First-principles data

Compound & Case & Method & Remark & Harmonic free energy of adsorption at 10 Pa (200 °C) [eV] & Harmonic free energy of adsorption at 10 Pa (300 °C) [eV] & Harmonic free energy of adsorption at 10 Pa (400 °C) [eV] \\
\hline
SiCl3I adsorbed on C49 TiSi2(021) with Si termination (a < c < b setting) & - & r²SCAN+rVV10//rev-vdW-DF2 & the same calculation in rev-vdW-DF2 missed its lab check on binding energies & 0.85 & 1.10 & 1.35 \\
Co(EtCp)2 adsorbed on Al/Co-terminated CoAl(110) & - & rev-vdW-DF2 & this method missed its lab check on binding energies & -0.22 & 0.10 & 0.41 \\
WO2Cl adsorbed on W(110) & - & RPBE//rev-vdW-DF2 & the same calculation in rev-vdW-DF2 missed its lab check on binding energies & -2.46 & -2.16 & -1.87 \\
SiH3CH3 adsorbed on the Si-terminated (112) surface of tetragonal WSi2 & - & r²SCAN+rVV10//rev-vdW-DF2 & the same calculation in rev-vdW-DF2 missed its lab check on binding energies & 0.72 & 0.92 & 1.12 \\
Ru(Me-amd)2(CO)2 adsorbed on Ru/Si-terminated CsCl-type RuSi(110) & Me-amd: N,N'-dimethylacetamidinate & r²SCAN+rVV10//rev-vdW-DF2 & the same calculation in rev-vdW-DF2 missed its lab check on binding energies & 0.36 & 0.69 & 1.01 \\
MoOCl4 on the Si-terminated (110) surface of Mo5Si3 & - & optB88-vdW//rev-vdW-DF2 & the same calculation in rev-vdW-DF2 missed its lab check on binding energies & -1.91 & -1.62 & -1.33 \\
AlH2(EtCp) adsorbed on Al-terminated RuAl(100) & - & optB88-vdW//rev-vdW-DF2 & the same calculation in rev-vdW-DF2 missed its lab check on binding energies & -1.18 & -0.88 & -0.58 \\
adsorbed CH3I on the Si-terminated (011) facet of PtSi (axes chosen so that b < a < c) & - & optB88-vdW//rev-vdW-DF2 & the same calculation in rev-vdW-DF2 missed its lab check on binding energies & 0.52 & 0.73 & 0.94 \\
SiHCl3* on the Si-terminated RhSi(011) surface (MnP structure type, axes b < a < c) & - & r²SCAN+rVV10//rev-vdW-DF2 & the same calculation in rev-vdW-DF2 missed its lab check on binding energies & 0.62 & 0.86 & 1.09 \\
Ru(C6H6)(chd) adsorbed on Ru(0001) & chd: 1,3-cyclohexadiene & rev-vdW-DF2 & this method missed its lab check on binding energies & -0.45 & -0.17 & 0.10 \\
SiHCl3(ads) on Mo(110) & - & rev-vdW-DF2 & this method missed its lab check on binding energies; some starts fell apart, so it may be short-lived & 0.60 & 0.84 & 1.08 \\
CH3OH adsorbed on Al-terminated Al3Ti(110) & - & rev-vdW-DF2 & this method missed its lab check on binding energies & 0.48 & 0.71 & 0.94 \\
Al(CH3CH(CH2)CH3)2Br on Al-terminated γ-TiAl(110) & - & r²SCAN+rVV10//rev-vdW-DF2 & the same calculation in rev-vdW-DF2 missed its lab check on binding energies; some starts fell apart, so it may be short-lived; the slab's lower magnetic state isn't used & -0.19 & 0.11 & 0.42 \\
SiF3N(CH3)2* on Ni/Si-terminated NiSi(111) & - & optB88-vdW//rev-vdW-DF2 & the same calculation in rev-vdW-DF2 missed its lab check on binding energies & 0.69 & 0.97 & 1.24 \\
Ni(EtCp)2 adsorbed on Ni-terminated δ-Ni2Si(100) (axes b < a < c) & - & r²SCAN+rVV10//rev-vdW-DF2 & the same calculation in rev-vdW-DF2 missed its lab check on binding energies & -0.46 & -0.14 & 0.18 \\
CH2NH* on Si/Ti-terminated Ti5Si3(0001) & - & r²SCAN+rVV10//rev-vdW-DF2 & the same calculation in rev-vdW-DF2 missed its lab check on binding energies; run without spin, with rev-vdW-DF2's change with spin added; the program warned about an electronic state & -1.69 & -1.42 & -1.15 \\